CoC2N2S2 (C2/m), two-dimensional crystal, 1 ML | rVV10 | highest spin moment of any atom: 0.752 Bohr magnetons
defect chalcopyrite CdAl2Te4 (I-4), neutral Te-on-Al antisite defect (site 1 of 2), supercell size: 35 atoms | DFT-PBE | highest spin moment of any atom: 0.219 Bohr magnetons
cesium hafnium iodide (Cs2HfI6) (Fm-3m), neutral missing Cs atom, supercell size: 36 atoms | DFT-PBE | highest spin moment of any atom: 0.021 Bohr magnetons
Cr2S3 (R-3), neutral B interstitial, 30-atom cell | DFT-PBE | highest spin moment of any atom: 2.939 Bohr magnetons
H2NiO2 (P-3m1), two-dimensional crystal, 1 ML | DFT (LDA) | highest spin moment of any atom: 1.550 Bohr magnetons
TiVO4 (P-42_1m) | PBE+U | highest spin moment of any atom: 1.013 Bohr magnetons
rubidium trifluoromethoxide (RbCOF3) (P2_1/c), N-for-O substitution, site fraction 1/4 | DFT-r2SCAN (remark: doubtful) | highest spin moment of any atom: 0.369 Bohr magnetons
La2FeAlO6 (R-3) | DFT-PBE (remark: not the ground state) | highest spin moment of any atom: 3.785 Bohr magnetons